Calculated properties

With HSE06 hybrid DFT, we obtain for a (110) film of TiV5 (about 14 Å thick ({211} on the underlying cubic axes), with Nb for the outermost V) a work function φ of 3.52 eV.

Calculations on a two-dimensional (2D) nanosheet of monoclinic ordered Sn0.5Ge0.5Se2 (C2/c) (thickness 1 layer) with rVV10 yield a calculated direct gap Eg,dir of 0.307 eV.

With HSE06+D3(BJ), we obtain for a two-dimensional (2D) nanosheet of monoclinic HfTaSe2Te2 (C2/m) (thickness 1 layer) (remark: doubtful: it includes the strain energy of another functional's geometry) a formation energy per atom of -0.70 eV/atom.

Calculations on a Ga_Co center in cubic Mn2CoAl (F-43m) (1 out of 8) with r2SCAN meta-GGA (remark: doubtful: the run may have ended in a false, metastable or unconverged electronic or spin state) yield an a of 5.985 Å, an average nearest-neighbor distance at the 8-coordinate dopant site of 2.695 Å and a ΔV/V (per-atom volumes) of 3.935 %.

Calculations on Hf8SbAs3 (Amm2) with r2SCAN meta-GGA yield a mean separation ⟨d⟩ between antimony and its 9 closest neighbors of 2.888 Å.

With r2SCAN+rVV10, we obtain for a neutral Pb-on-Bi antisite (site 2 of 3) in PbBi3Fe3TiO12 (P1) (40-atom cell, from the pure elements) (remark: not the ground state) a formation energy E_f of 0.57 eV.

With r2SCAN+rVV10, we obtain for a F_S center (next to 3 Cr) in monoclinic SrCuCrS3 (P21/m) (with 16.7% fluorine) a total magnetic moment per cell of 7 μB and a max. atomic spin moment ms of 3.320 μB.

Calculations on Pb6Te3SeS2 (Pmmm) with PET-OMat-S (machine-learned potential) yield a maximum zone-centre phonon frequency ω_max of the modelled cell of 186.3 cm^-1.

With HSE06 hybrid DFT, we obtain for the (100) face of orthorhombic SrO2 (strontium peroxide) (Cmcm) (thickness t = 5.2 Å) an electron affinity (EA) of 1.08 eV.

Calculations on a neutral O vacancy (next to 1 Al and 1 Ti) in Sr3Ti2AlO9 (P-3m1) (45-atom cell, from the pure elements) with r2SCAN meta-GGA (remark: doubtful) yield a formation energy E_f of -0.07 eV.

With r2SCAN meta-GGA, we obtain for Sc4Co2Cu (R-3m) a DOS near EF (about ±0.2 eV) of 0.639 states/eV per atom.

With MACE-MPA-0 (machine-learned potential), we obtain for the (100) surface of NaLaTiO4 (P4/nmm) (9.4 Å film) an E_surf of 0.84 J m⁻².